Computed values

According to DFT (PBEsol), a neutral Ca vacancy defect in CaMgP in I4/mmm (30-atom supercell, elemental reference states) has a defect formation energy of 2.68 eV.

At the PBEsol+D3 level, Ag substituting for Si (site 1 of 2) in 4H-SiC in P63mc (6.25% Ag) (remark: doubtful) shows a total spin magnetic moment of the cell of 1.048 Bohr magnetons.

According to r2SCAN meta-GGA, a neutral interstitial C atom in ScY2Zn in P4mm (32-atom supercell, elemental reference states) has a defect formation energy of -1.44 eV.

At the r2SCAN+rVV10 level, a neutral Cd vacancy (site 1 of 2) in CdSnO2 in Pmm2 (24-atom cell) (remark: doubtful: a label or description may not fit the structure that was computed) shows a computed occupied-unoccupied gap of 0.000 eV.

According to SevenNet-l3i5 (machine-learned potential), F6SnSr in Fm-3m has a volume per atom of 21.6 Å3/atom.

At the DFT (PBEsol) level, SrNb2O6 (strontium metaniobate) in P-31m shows an enthalpy of formation of -2.94 eV atom⁻¹.

At the SCAN+rVV10 level, Al4TaTi(0 1 0) in Cmcm (18.2 Å thick layer) shows a mean density of states in a window of roughly ±0.2 eV centred on E_F of 0.442 states/eV per atom.

At the DFT-LDA level, a (0001) film of Pt2Cu (about 13 Å thick, with Ni for the outermost Pt) (remark: doubtful) shows a mean density of states in a window of roughly ±0.2 eV centred on E_F of 1.588 states/eV per atom.